Computed values

compound  case  method  remark  lower bound on the uptake rate on Co(0001) relative to that on SiOCH at 150 °C, as log10  lower bound on the uptake rate on Co(0001) relative to that on SiOCH at 250 °C, as log10  lower bound on the uptake rate on Co(0001) relative to that on SiOCH at 350 °C, as log10  upper bound on log10 of the uptake-rate ratio, Co(0001) to SiOCH, at 150 °C  upper bound on log10 of the uptake-rate ratio, Co(0001) to SiOCH, at 250 °C  upper bound on log10 of the uptake-rate ratio, Co(0001) to SiOCH, at 350 °C
bare Co(0001) against SiOCH (modelled by methylated amorphous SiO2 with 2.8 Si-CH3 and 1.4 OH per nm²)  initial uptake of tricarbonyl(trimethylenemethane)ruthenium after the inhibitor bis(dimethylamino)dimethylsilane (100 Pa; a full layer wherever it stays), at 10 Pa precursor  transition-state theory on optB88-vdW//r2SCAN+rVV10 (no better than guessing on published processes)  r2SCAN+rVV10 missed its lab check on sticking probabilities; first steps on ideal surfaces, not a film's selectivity; one patch of a glass that a learned potential made; the limits are for a further step that takes 1 s or no time; the slab may have a lower form; this approach missed its lab check on selectivity; uptake on Co(0001) may be too high; uptake on SiOCH may be too high  17.2  14.8  13.1  19.5  16.7  14.7